DFT (r2SCAN) gives LaNb2Ru3 (P4/mmm) a calculated electronic band gap of 0.00 eV.

AM05 gives SrLaSbS (R3m) a calculated electronic band gap of 0.18 eV.